Simulation summary

With r2SCAN, we obtain for Ni in dilute solid solution in epsilon-cobalt (P4₁32) an E_sol(Ni_Co) of 0.00 eV, an enthalpy of solution of Ni substituting for Co at the solubility limit of 0.09 eV and a change in supercell volume on replacing one cobalt atom with nickel of 0.0 Å³.